formula; space group; system; theory; remark; result
monoclinic InGaZnO4 (IGZO); P2/m; pair made of F substituting for O and Li substituting for Zn, Ga and Zn ordered in rows, charge +2, spin 1, on the O site with 3 In and 1 Zn at a mean 2.12 Å, about C1 symmetry, nucleus: In with 6 O at 2.14 to 2.23 Å, 4.56 Å from the atom with the most spin; HSE06 hybrid DFT; -; "quadrupole coupling eQVzz/h of ¹¹⁵In 160 MHz; field-gradient asymmetry η 0.86; net spin on the atom (in its Voronoi cell) -0.001 electrons; net s spin on the atom (in its PAW sphere) -0.001 electrons; net d spin on the atom (in its PAW sphere) 0.001 electrons"
bixbyite indium oxide; -; pair made of C substituting for O and an O vacancy, charge +1, spin 1/2, about C1 symmetry, nucleus: In with 5 O at 2.12 to 2.23 Å and 1 C at 2.45 Å, 2.45 Å from the atom with the most spin; PBEsol on HSE06 geometries; this charge is never the stable one; "quadrupole coupling eQVzz/h of ¹¹⁵In 85.0 MHz; net spin on the atom (in its Voronoi cell) 0.053 electrons"